Calculated properties

PBEsol predicts that LaY5P2As4 [C2/m] has a density of electronic states g(E) within roughly 0.4 eV on either side of the Fermi level of 0.141 states/eV per atom and a ΔE<sub>mix</sub> vs. Immm La<sub>3</sub>PAs<sub>2</sub> and Immm Y<sub>3</sub>PAs<sub>2</sub> of 11.23 meV per atom. MS-B86bl gives an As dopant on a Se site (As<sub>Se</sub>) (site 3 of 3) in monoclinic Ta<sub>2</sub>PdSe<sub>6</sub> [C2/m] (sublattice concentration 1/30) a density of electronic states g(E) within roughly 0.4 eV on either side of the Fermi level of 0.215 states/eV per atom. vdW-DF2 gives Cu21Si2Ge [Immm] a density of electronic states g(E) within roughly 0.4 eV on either side of the Fermi level of 0.272 states/eV per atom. r²SCAN gives Ti8Mo4NiRh3 [Pm-3m] a density of electronic states g(E) within roughly 0.4 eV on either side of the Fermi level of 0.713 states/eV per atom and a ΔE<sub>mix</sub> vs. Fm-3m Ti<sub>2</sub>MoNi and Fm-3m Ti<sub>2</sub>MoRh of -4.088 meV per atom. HSE06 predicts that an Al dopant on a Pd site (Al<sub>Pd</sub>) in L12 VPd<sub>3</sub> (sublattice concentration 1/24) has a density of electronic states g(E) within roughly 0.4 eV on either side of the Fermi level of 0.275 states/eV per atom, an electron spin polarization in an energy window around E<sub>F</sub> of 23.52 %, a total magnetic moment per cell of 15.37 μ_B and a largest atomic spin magnetic moment of 2.000 μ_B. LDA gives hexagonal Ca<sub>5</sub>Bi<sub>3</sub>O<sub>12</sub> [P-62m] a density of electronic states g(E) within roughly 0.4 eV on either side of the Fermi level of 0.157 states/eV per atom. PBEsol gives a neutral Ti vacancy (V<sub>Ti</sub>) (site 3 of 3) in monoclinic Ti<sub>3</sub>Ta<sub>2</sub>Nb<sub>2</sub>Ru<sub>7</sub> [Pm] (calculated in a cell of 28 atoms) a density of electronic states g(E) within roughly 0.4 eV on either side of the Fermi level of 0.652 states/eV per atom. HISS+SOC predicts that tetragonal Ba<sub>2</sub>MgZn<sub>3</sub>Si<sub>4</sub> [P-4m2] has a density of electronic states g(E) within roughly 0.4 eV on either side of the Fermi level of 0.171 states/eV per atom. mBEEF gives a neutral Nb vacancy (V<sub>Nb</sub>) (site 2 of 5) in tetragonal Nb<sub>14</sub>MoRh [P4/mmm] (calculated in a cell of 32 atoms) a density of electronic states g(E) within roughly 0.4 eV on either side of the Fermi level of 0.971 states/eV per atom. PBEsol predicts that a Hf dopant on a Zr site (Hf<sub>Zr</sub>) in tetragonal ZrNbSi<sub>2</sub>As<sub>2</sub> [P4mm] (sublattice concentration 1/4) has a density of electronic states g(E) within roughly 0.4 eV on either side of the Fermi level of 0.272 states/eV per atom. HSE06 predicts that tetragonal U<sub>2</sub>Rh<sub>2</sub>In [P4/mbm] has a density of electronic states g(E) within roughly 0.4 eV on either side of the Fermi level of 0.608 states/eV per atom, an electron spin polarization in an energy window around E<sub>F</sub> of 20.05 % and a largest atomic spin magnetic moment of 1.887 μ_B. r2SCAN+rVV10 gives Mg substituting for Ca (next to 8 Au, 4 Bi and 2 Ca) in Ca2Au3Bi [P6/mmm] (25% Mg) (remark: doubtful) a density of electronic states g(E) within roughly 0.4 eV on either side of the Fermi level of 0.300 states/eV per atom.